Simulation summary

[TM] RbK2Ag3C6 in C2/m: energy of mixing from KAgC2 and RbAgC2 in the P4/mmm structure = 3.356 meV/atom
[HSE06] Rb2KAg3C6 in C2/m (remark: doubtful: it includes the strain energy of another functional's geometry): energy of mixing from KAgC2 and RbAgC2 in the P4/mmm structure = 2.374 meV/atom